Within r2SCAN+rVV10, KNi₃Be₂Sb₂ (space group R3̄m) is found to have a formation energy of -0.37 eV per atom.
Within r2SCAN, Rb₂OsO₃ (space group P6₃/m) is found to have a largest atom-resolved magnetic moment of 0.70 μ_B, a saturation magnetic polarisation Js of 0.00 T and a lowest energy among non-FM spin configurations, referenced to FM of -1 meV per magnetic atom.
Within r2SCAN+D4, P₂H₄ (space group P2₁/c) is found to have a formation energy of -0.01 eV per atom.
MnTcCl₆ (space group P312) was studied in r2SCAN, where its magnetic polarization (J = μ_0M) from r2SCAN equals 0.00 T.